Formula & Space group & Functional & Remark & Longitudinal speed of sound in a polycrystal [km/s] & Transverse speed of sound in a polycrystal [km/s] & Elastic Debye temperature [K] \\
\hline
In3AlP2SbAs & Cm, No. 8 & MACE-MPA-0 (machine-learned potential) & - & 4.478 & 2.325 & 255.7 \\
intermetallic MnFe2Ni & P3m1, No. 156 & GGA-PBEsol & - & 6.941 & 3.915 & 599.0 \\
Li2BaSiSTe2Se & Cm, No. 8 & GGA-PBEsol & - & 3.371 & 1.825 & 204.1 \\
titanium ruthenium silicide TiRu2Si & Fm-3m, No. 225 & r²SCAN & - & 7.297 & 4.133 & 578.5 \\
Mg3HgTeSe3 & R3m & GGA-PBEsol & - & 3.688 & 1.724 & 189.4 \\
Ba2Sr2SeTe3 & Cmmm, No. 65 & AM05 & - & 3.487 & 2.011 & 197.6 \\
In2Ga2Al2P3Sb2As & P1, No. 1 & PET-OMat-S (machine-learned potential) & - & 4.577 & 2.572 & 287.7 \\
indium aluminum platinum oxide In6Al2PtO8 & Fm-3m, No. 225 & HSE & - & 5.699 & 2.991 & 409.0 \\
Cs4Na2Li2TeSe3 & Fmm2, No. 42 & GGA-PBEsol & - & 2.782 & 1.515 & 158.1 \\
BaSrCaLaTe4 & P2/m, No. 10 & HSE & - & 3.664 & 2.089 & 208.9 \\
Cd3Al2GaAs3Se3 & Cm, No. 8 & GGA-PBEsol & - & 4.353 & 2.284 & 259.4 \\
intermetallic NaBaHgBi & F-43m, No. 216 & PET-MAD-S 1.6+D3(BJ) (machine-learned potential) & - & 2.205 & 1.018 & 106.5 \\
intermetallic Ni4CuRhAl8 & Cmmm, No. 65 & GGA-PBEsol & - & 5.881 & 3.111 & 433.8 \\
Ta3NbRu12 & Im-3m & GGA-PBEsol & - & 6.096 & 3.307 & 452.5 \\
Ga2Al3As3Sb2 & Imm2, No. 44 & GGA-PBEsol & - & 4.902 & 2.779 & 313.9 \\
La2YLuO4Te2 & Amm2, No. 38 & GGA-PBEsol & - & 4.165 & 2.156 & 265.4 \\
InAl2GaP2Sb2 & P1, No. 1 & r²SCAN & - & 5.154 & 2.943 & 330.0 \\
Al3GaSb3As & R3m, No. 160 & PET-MAD-S 1.6 (machine-learned potential) & - & 4.601 & 2.597 & 284.3 \\
intermetallic CrMo2Co5 & Cmmm, No. 65 & GGA-PBEsol & - & 6.935 & 3.812 & 563.5 \\
intermetallic FeCoPt6 & Fm-3m, No. 225 & MACE-MPA-0 (machine-learned potential) & - & 4.578 & 2.309 & 313.7 \\
NaAg3ZrSe2S2 & Cmm2, No. 35 & GAM & - & 2.884 & 1.517 & 164.3 \\
intermetallic ZrPtNi4 & F-43m, No. 216 & EAM (force field) & - & 4.995 & 2.481 & 355.5 \\
Cs4Na2Li2Te3Se & Fmm2, No. 42 & GGA-PBEsol & - & 2.636 & 1.436 & 145.4 \\
Ba2CoN2 & C2/m & GGA-PBEsol & - & 3.364 & 1.787 & 221.2 \\
TiCu5 & F-43m & EAM (force field) & - & 4.704 & 2.495 & 351.9 \\
In6As5P & P31m, No. 157 & GFN1-xTB (tight binding) & - & 3.733 & 1.676 & 185.8 \\
Cs2Li2CdHgSe4 & C222, No. 21 & GGA-PBEsol & - & 2.857 & 1.653 & 180.8 \\
magnesium lead manganese oxide Mg2PbMnO6 & R3, No. 146 & GGA-PBEsol & - & 6.515 & 3.556 & 534.8 \\
MnVSb2O8 & Cmmm, No. 65 & GGA-PBEsol & - & 7.120 & 3.747 & 559.9 \\
Co2Ni2InSnSb2 & Pmm2 & HSE & - & 4.764 & 2.464 & 321.4 \\
rock salt YBi & - & PET-OMat-S (machine-learned potential) & - & 3.329 & 1.833 & 191.8 \\
intermetallic CrCoIr2 & P4/mmm, No. 123 & r²SCAN & doubtful & 5.011 & 3.001 & 418.8 \\